dissociative electron capture by gaseous Ir(SiH3)(CO)3 to form the Ir(CO)3⁻ anion and neutral SiH3 by CCSD(T)//ωB97X-D3(BJ) (remark: not checked against measurements) → minimum energy thermochemically required for the reaction at 0 K 0.59 eV
H-covered Si(001)-2×1, reaction GeCl4(g) + H* → GeCl3* + HCl(g) (exchange with a surface group; the two bonds swap partners) at a surface Si atom, 2.36 nm² cell by RPBE//r2SCAN+rVV10 (remark: not checked against measurements) → ΔE_ads before reaction (negative if bound) 0.33 eV, E_rxn (separated products vs. separated reactants) 0.21 eV, E(adsorbed products) − E(separated reactants), before desorption 0.39 eV, E_des of the gaseous product -0.19 eV
monoclinic hafnium dioxide, O vacancy defect adjacent to an In substitutional on Hf, on the O site with 3 Hf neighbours at a mean 2.08 Å, net spin 0 μB at charge -1 and 1 μB at charge -2 by DFT (r2SCAN) (remark: one charge would lose its carrier to a band; the host also self-traps holes; such values missed their lab check) → PL FWHM (0 K, hole capture, initial charge -2) 0.48 eV
electron-impact cracking of RhOBr gas to RhBr⁺ + O + 2e⁻ by B2GP-PLYP-D3(BJ)//ωB97X-D3(BJ) (remark: not checked against measurements) → minimum energy thermochemically required for the reaction at 0 K 12.78 eV
InGaZnO4 quenched into the amorphous state at 270 K ps⁻¹, Zn atom (bonded to 5 O; to 4 O without the defect; 2.71 Å from the defect) at interstitial H (charge +1; as a hydroxyl; nearest metals Zn at 2.6 Å, Ga at 2.7 Å, In at 2.7 Å, Zn at 2.7 Å and Zn at 2.8 Å) by DFT (r2SCAN) (remark: not checked against measurements; a learned potential made the glass; without the cell's charged background, about 0.2 eV higher per unit of positive charge; with the core hole its sign may differ) → Zn 1s binding energy shift in the initial-state approximation, relative to the Zn mean in the pristine film -0.41 eV, initial-state contribution to the Zn 1s binding energy shift, referenced to the same atom with no defect present -0.17 eV
gas-phase dissociative electron attachment e⁻ + BuPO3H2 → CH3CH2CH2CH2PO2OH⁻ + H, parent molecule: butylphosphonic acid by CCSD(T)//ωB97X-D3(BJ) (remark: not checked against measurements) → minimum energy thermochemically required for the reaction at 0 K 0.78 eV
monoclinic gallia, Ga vacancy defect adjacent to a N substitutional on O, charge -1, spin 1/2, on the Ga site with 4 O at a mean 1.84 Å and the O site with 3 Ga at a mean 1.87 Å, about C1 symmetry, nucleus: Ga with 3 O at 1.83 to 1.88 Å and 1 N at 1.93 Å, 1.93 Å from the atom with the most spin by DD-PBE0 on HSE06 geometries (remark: this charge is never the stable one; the isotropic part lacks core polarization) → A_iso(⁶⁹Ga) -110 MHz, ⁶⁹Ga anisotropic hyperfine parameter b (A∥ = a + 2b) 5.99 MHz
dissociation of adsorbed CH3NC(CH3)O into adsorbed CH3C(O)NCH2 and H on Ru(10-15) by RPBE//rev-vdW-DF2 (remark: not checked against measurements) → reaction energy relative to isolated adsorbed species, without coadsorbate interactions 0.10 eV